DFT results

compound, case, theory, remark, "core-level Hf 4f7/2 binding energy (from the vacuum level of the adsorbate-free surface, calibrated to one measured line) [eV]"
bare monoclinic HfO2(-111), "surface Hf atom (bonded to 6 O, and to O of the adsorbate; 1.3 Å below the adsorbate-free surface's top heavy atom; one of 2 alike) beside intact adsorbed acetic acid, coverage 0.76 per nm²", PBEsol ΔSCF on r2SCAN+rVV10 geometries, "its lab check passed, but had no case like this; its calibration, in a metal, may not carry over; at best metastable, as a reacted form is lower; less sure for a transition metal in a compound", 21.27
α-cristobalite SiO₂(101) surface with 4.9 single silanol groups per nm², "Hf atom (in C2H7HfO3; bonded to 3 O, and to 2 O of the surface) of the adsorbed product of the step O-Hf(OMe)3* + H2O → O-Hf(OH)(OMe)2* + MeOH (earlier: Hf(OMe)4 monomer binds at O-H and loses OMe as MeOH), coverage = 0.61/nm2", r2SCAN ΔSCF on r2SCAN+rVV10 geometries, "its lab check passed, but had no case like this; its calibration, in a metal, may not carry over; the product may have lower forms; less sure for a transition metal in a compound", 22.40